Calculated properties

CHGNet 0.3.0 (machine-learned potential) gives Ti2NbVO8 [C2/m] (at 6 GPa) an average volume per atom of 10.8 Å³ per atom.
PBE gives orthorhombic MoGe2 (+3.6% [100] uniaxial strain) a mean density of states in a window of roughly ±0.4 eV centred on EF of 0.171 states/eV per atom.